VMoN2 (space group P-6m2), (11-20) surface, 5.6 Å film | DFT (PBEsol) | WF 4.0 eV